Simulation summary

crystal & space group & system & theory & result \\
\hline
Co$_{2}$CrW & P4/mmm & substitutional Hf impurity at the W site (Hf$_\text{W}$), 1 in 8 & r²SCAN & lattice constant a 3.620 Å; lattice constant c 3.613 Å; mean distance from the doped site to its 12 nearest neighbours 2.614 Å; change in volume per atom 1.181 % \\
strontium tellurate(001) surface & C2/c & 8.2 Å film & HSE03 & ionization energy 6.66 eV \\
BiMgCs(100) surface & P4/nmm & 12.5 Å film & HSE06 & theoretical smallest direct gap 1.029 eV \\
hcp tin & - & - & WC & density of states within about 0.2 eV of the Fermi level 0.511 states/eV per atom; mean Fermi velocity 12.39 10⁵ m/s \\
InAl2P2Sb & I-4m2 & - & r²SCAN & volume 25.0 Å³/atom \\
BaMgPdAl & R3m & - & HSE12s & density of states within about 0.2 eV of the Fermi level 0.653 states/eV per atom; mean Fermi velocity 4.974 10⁵ m/s \\
Sr5Ca2 & C2/m & - & GGA-PBEsol & density of states within about 0.2 eV of the Fermi level 1.254 states/eV per atom; shear modulus (Hill average) 6.35 GPa; Young's modulus (Hill average) 16.47 GPa; Poisson's ratio (Hill average) 0.297; longitudinal speed of sound in a polycrystal 2.945 km/s; transverse speed of sound in a polycrystal 1.582 km/s \\
Bi$_{2}$IrSc$_{4}$ & I4/mcm & - & MACE-MPA-0 (machine-learned potential) & shear modulus (Hill average) 23.45 GPa; Young's modulus (Hill average) 60.06 GPa; elastic constant C11 80.18 GPa; elastic constant C12 46.32 GPa; elastic constant C13 15.48 GPa; elastic constant C33 96.51 GPa \\